r²SCAN+rVV10 gives MoO2Cl2 adsorbed on a full inhibitor layer of 1,3-dimethylimidazol-2-ylidene (bound by IMe → C5H7N2* + ½ H2; 2.6 per nm²), less one molecule per cell, on clean Mo(110) (cell footprint 1.54 nm²) a closest O···Mo contact, O of the molecule to Mo of the surface of 2.06 Å, a minimum adsorbate–surface Mo–Mo distance of 2.52 Å, a precursor Mo height above the top non-hydrogen atom of the undisturbed layer of -1.4 Å and a net Bader charge on the adsorbed molecule of -2.38 e.